ωB97X-D3(BJ) run on the reactant complex of the gas-phase protolysis NiCl2 + CH3CH(CH3)OH → Ni(CH3CH(CH3)O)Cl + HCl, triplet finished: d(Ni–Cl) for the bond broken by the reaction = 2.14 Å, Mayer bond order of the Ni–Cl bond broken in the reaction = 0.96, d(H–O) for the bond broken by the reaction = 0.97 Å, Mayer bond order of the H–O bond broken in the reaction = 0.94, separation of the nickel and oxygen atoms between which the reaction forms a bond = 2.01 Å, bond order (Mayer) of the Ni–O bond formed on going from reactants to products = 0.37